Computed values

low-density non-crystalline InGaZnO4 (mass density 4.75 g/cm³), In atom (bonded to 5 O; 3.79 Å from the defect) at interstitial H (charge -1; as H on metal; nearest metals Ga at 1.6 Å, In at 2.6 Å, Zn at 2.7 Å, In at 3.4 Å and Ga at 3.6 Å) | HSE06 on r2SCAN geometries (remark: such values missed their lab check, which had only other elements; a learned potential made the glass; usually not the lowest form at this charge) | indium-115 quadrupolar coupling C_Q 338 MHz
SiCl2OCH(CH2N(CH3)2)(CH3) adsorbed on Ni/Si-terminated NiSi(010) (axes b < a < c) | rev-vdW-DF2 (remark: the surface itself rearranges) | intra-adsorbate O–Si bond length 1.76 angstrom | longest silicon-chlorine bond length in the adsorbate 2.11 angstrom
gaseous WCl3(NH2), name: amidotrichlorotungsten | r2SCAN-D4//ωB97X-D3(BJ) (remark: not checked against measurements) | vertical ionization energy 7.55 eV | IP_ad 7.17 eV | electron affinity at the fixed neutral geometry 0.97 eV | adiabatic EA 1.78 eV | VDE of the anion 2.52 eV
gaseous ZnMe(NEtMe), name: (ethylmethylamido)(methyl)zinc | r2SCAN-D4//ωB97X-D3(BJ) (remark: not checked against measurements) | vertical ionization energy 7.25 eV | IP_ad 7.07 eV
the reaction Al(iPr-amd)I2* → AlI2* + iPr-amd* on Al/Co-terminated CoAl(110), iPr-amd: N,N'-diisopropylacetamidinate | harmonic transition-state theory on optB88-vdW//rev-vdW-DF2 (remark: the same calculation in rev-vdW-DF2 missed its lab check on barriers; an adsorbate has partly split; only an estimate, as no saddle converged; further bonds break past the saddle) | log10 k_fwd (s⁻¹) at 200 °C -26.0 | log10 k_fwd (s⁻¹) at 300 °C -19.5 | log10 k_fwd (s⁻¹) at 400 °C -15.0
gas-phase ion-pair formation e⁻ + AlMe(CF3) → Al(CF3)⁺ + CH3⁻ + e⁻ | PBE0-D3(BJ)//ωB97X-D3(BJ) (remark: not checked against measurements) | thermodynamic threshold energy at 0 K 10.51 eV
bare W(110), bis(ethylcyclopentadienyl)ruthenium adsorbed on a full inhibitor layer of acetic acid (bound by AcOH → C2H3O2* + ½ H2; 7.4 per nm²), 1.48 nm² cell, gas at 10 Pa | transition-state theory on r2SCAN+rVV10 (remark: not checked against measurements; with estimated vibrations) | log10 of the equilibrium fractional coverage by the intact molecule at 250 °C, ignoring reactions -9.4
amorphous indium gallium zinc oxide (In:Ga:Zn = 2:1:3 in atomic ratio) with interstitial hydrogen, charge -1, with H bonded to Ga at 1.68 Å, Zn at 1.99 Å, and 2.43 Å from the nearest O | r²SCAN (remark: a learned potential made the glass; this method's wavenumbers just missed their lab check) | highest hydrogen mode frequency, harmonic 1464 cm^-1 | QTAIM charge of H -0.46 e
clean C54-TiSi2(001), surface Ti atom (bonded to 7 Si, and to O of the adsorbate; 0.1 Å below the adsorbate-free surface's top heavy atom) beside reacted O3 (split into 3 × O (on Si and Ti)), coverage 0.64 per nm² | r2SCAN on r2SCAN+rVV10 geometries (remark: the thin slab distorts; the surface is metastable, as it has a lower form; other products may be lower) | initial-state Bader charge of Ti (no core hole) 1.29 e | Bader charge on Ti in the core-hole state, including the charge of the hole 0.89 e
gas-phase dissociative electron attachment e⁻ + InCl3(PMe3) → InCl2(PMe3)⁻ + Cl | ωB97M-V//ωB97X-D3(BJ) (remark: not checked against measurements) | thermodynamic threshold energy at 0 K 1.51 eV
α-cristobalite SiO2(101) surface with 4.9 single silanol groups per nm², C atom (in C9H24N3Zr; bonded to 3 H and N; 3.9 Å above the adsorbate-free surface's top heavy atom; one of 2 alike) of the adsorbed product of the step O-H* + Zr(NEtMe)4 → O-Zr(NEtMe)3* + HNEtMe, coverage 0.61 per nm² | r2SCAN ΔSCF on r2SCAN+rVV10 geometries (remark: its lab check passed, but had no case like this; the product may have lower forms) | C 1s XPS peak position on a binding-energy scale zeroed at the adsorbate-free surface's vacuum level and calibrated with one measured line 290.66 eV
bare Rh(111) surface, etch step CHF3(g) → CHF2 (on 1 Rh) + F (on 1 Rh) (CHF3 breaking its C-F bond), 0.99 nm² cell | r2SCAN+rVV10 (remark: not checked against measurements; a lower path may exist; r2SCAN+rVV10's magnetism here may be an artefact) | intrinsic barrier from the adsorbed state 1.94 eV | transition-state energy vs. reactants at infinite separation 1.64 eV | energy barrier for the back reaction 1.98 eV | overall barrier height, max(Ej − Ei) for state j after state i 1.94 eV
amorphous Ta2O5 with 4.7 OH per nm², reaction O-H* + HfCp(OMe)3 → O-Hf(OMe)3* + CpH (HfCp(OMe)3 = (cyclopentadienyl)trimethoxohafnium), 1.27 nm² cell, gas at 10 Pa | transition-state theory on HSE06-D3(BJ)//r2SCAN+rVV10 (remark: r2SCAN+rVV10 missed its lab check on sticking probabilities; includes a rearrangement of the surface; one patch of a glass that a learned potential made; the slab has a lower form; with estimated vibrations) | base-10 logarithm of the per-site net rate in s⁻¹ at 150 °C, assuming no competing reactions 1.0 | base-10 logarithm of the per-site net rate in s⁻¹ at 250 °C, assuming no competing reactions 3.3 | base-10 logarithm of the per-site net rate in s⁻¹ at 350 °C, assuming no competing reactions 2.5 | base-10 logarithm of the per-site net rate in s⁻¹ at 450 °C, assuming no competing reactions 1.3
pristine Ir(111), Si atom (in SiH; bonded to H, and to 3 Ir of the surface) of reacted SiH2 (split into SiH (on Ir) and H (on Ir)), coverage 0.98 per nm² | RPBE ΔSCF on r2SCAN+rVV10 geometries (remark: not checked against measurements; other products may be lower) | ΔEB(Si 2p3/2) relative to Si bound to 2 H in SiH2(g), with the adsorbate-free work function φ added to the Fermi-referenced EB -3.42 eV
gaseous GaCl2Br, name: bromodichlorogallium | ωB97X-D3(BJ) | distance from the gallium centre to a ligand chlorine atom 2.110 angstrom | Ga–Br distance 2.244 angstrom | θ_Br-Ga-Cl 120 ° | angle Cl-Ga-Cl 119 °
gaseous Al(NH2), name: amidoaluminium | PBE0-D3(BJ)//ωB97X-D3(BJ) (remark: not checked against measurements) | IP_ad 8.34 eV
the reaction N2H4* → 2 NH2* on Mo(110) precovered with 1.7 (CH3)3CN per nm², 1.75 nm² cell | RPBE//rev-vdW-DF2 | energy barrier for the surface reaction from the adsorbed initial state 0.22 eV | Ea of the reverse step, with the products adsorbed apart as the reference 2.93 eV
Ru(0001), with a quarter layer of O in hcp hollows (2×2), MoOCl4 adsorbed, 1.01 nm² cell, gas at 10 Pa | transition-state theory on r2SCAN+rVV10 (remark: not checked against measurements) | log10 of the equilibrium fractional coverage by the intact molecule at 250 °C, ignoring reactions 0.0
NH3 adsorption on SH- and H-covered Ge(100)-2×1, one SH and one H per dimer, all SH on the same side of the row, coverage 0.78 per nm², intact | ωB97M-V//r2SCAN+rVV10 (remark: not checked against measurements) | electronic adsorption energy ΔE_ads, exothermic negative -0.34 eV
Sc(cyclo[C(CH2)CHCHCHCH]) adsorbed on Sc/Si-terminated ScSi(010) (axes c < a < b) | optB88-vdW//rev-vdW-DF2 (remark: the same calculation in rev-vdW-DF2 missed its lab check; the program warned about an electronic state) | formation energy, ΔE_form, using solid Sc, CH4 gas and H2 gas as references 4.91 eV
isolated slab with 6 metal-atom layers built from bulk ferroelectric Pca21 ZrO2 in the (100) orientation, polar axis c, with 1 × (O added as a peroxide) on each face per 26 Å² cell | r2SCAN+rVV10 (remark: not checked against measurements; it may have no barrier to the lower form; only metastable) | ⟨q_Bader⟩ of cations in cation layer 1 (surface layer = 1, average of both faces) 2.62 e | ⟨q_Bader⟩ of cations in cation layer 2 (surface layer = 1, average of both faces) 2.68 e | ⟨q_Bader⟩ of cations in cation layer 3 (surface layer = 1, average of both faces) 2.68 e
B4 Ga0.75Sc0.25N with 2.08% cation deficiency and 2.08% nitrogen deficiency in the form of charge-compensating vacancies, stress-free, one quasi-random Ga35Sc12N47 cell, single domain | HSE06 (remark: the same calculation in r2SCAN+rVV10 missed its lab check) | d33 7.4 pm/V | d31 -2.7 pm/V | d15 -3.2 pm/V | effective piezoelectric coefficient d33,f of a clamped film along c 5.23 pm/V
Se–Sn pair (neutral atoms, isolated), lowest electronic state found, head-on collision, by centre-of-mass energy | scalar-relativistic ωB97M-V (remark: not checked against measurements) | turning-point distance for a collision energy of 1 eV 1.813 angstrom | turning-point distance for a collision energy of 3 eV 1.752 angstrom | turning-point distance for a collision energy of 10 eV 1.617 angstrom | turning-point distance for a collision energy of 30 eV 1.415 angstrom | turning-point distance for a collision energy of 100 eV 1.145 angstrom | turning-point distance for a collision energy of 300 eV 0.908 angstrom
Li–Ta pair (neutral atoms, isolated), lowest electronic state found, head-on collision, by centre-of-mass energy | scalar-relativistic MP2 (remark: not checked against measurements; lacks spin-orbit coupling, which matters here) | turning-point distance for a collision energy of 1 eV 1.848 angstrom | turning-point distance for a collision energy of 3 eV 1.567 angstrom | turning-point distance for a collision energy of 10 eV 1.241 angstrom | turning-point distance for a collision energy of 30 eV 0.995 angstrom | turning-point distance for a collision energy of 100 eV 0.738 angstrom
SiH2Cl2 adsorbed on fluorinated β-Ga2O3(010), with 2.9 terminal F and 8.7 bridging F per nm², coverage 0.73 per nm², reacted: split into SiH2FCl (with F from the surface, unbound) and Cl (on Ga), 1 Si-Cl bond opened | r2SCAN+rVV10 (remark: not checked against measurements; the surface is metastable, as it has a lower form; other products may be lower) | ΔE_ads, reactive, from the gas phase (exothermic < 0) -1.21 eV
amorphous HfSiO4, one H2O molecule, at one cell's bottleneck, in a ring of 7 Si and 7 O atoms, centred 2.25 Å from the nearest atom of the undisturbed glass, closest contact H to O 2.01 Å, at the transition state | r2SCAN+rVV10 (remark: a learned potential made the glass; for the intact gas, which may also react with the glass; one of the path's saddles is unconfirmed, so the barrier may be too low; a lower path may be missing) | rigid-host harmonic frequency ω of guest mode 7 (in descending order of frequency) 220 cm^-1 | rigid-host harmonic frequency ω of guest mode 8 (in descending order of frequency) 200 cm^-1
a 3-layer stack of MoS2 in AbA BcB CaC stacking, sites lettered from the bottom, anions in capitals, in an applied vertical field D/ε0, positive upward, atoms held fixed | r2SCAN+rVV10 (remark: not checked against measurements) | perpendicular electronic 2D polarizability α2D/ε_0 (slope of potential step vs. external field) 15.40 angstrom
O2/GaN(10-10), clean surface, coverage 1.01 per nm², intact | r2SCAN+rVV10 (remark: not checked against measurements) | electronic adsorption energy ΔE_ads, exothermic negative -0.68 eV
gaseous TiBr4, name: titanium tetrabromide | ωB97M-V//ωB97X-D3(BJ) (remark: not checked against measurements) | IP_ad 10.32 eV
Cl⁺ fragment ion production via e⁻ + LaCl3(NH3) → LaCl2(NH3) + Cl⁺ + 2e⁻ in the gas phase | PBE0-D3(BJ)//ωB97X-D3(BJ) (remark: not checked against measurements) | thermodynamic threshold energy at 0 K 18.46 eV
an extra Ru atom in amorphous Si3N4, charge 0, mean over cells' lowest sites | r²SCAN (remark: not checked against measurements; a learned potential made the glass; the guest binds to a flaw of the glass in some cells) | formation energy in the Ru-rich limit (bulk Ru reference) 2.21 eV | incorporation energy relative to an isolated Ru atom -4.07 eV
gaseous Fe(acac)2, name: bis(acetylacetonato)iron | ωB97M-V//ωB97X-D3(BJ) (remark: not checked against measurements; spin-contaminated) | adiabatic EA 0.08 eV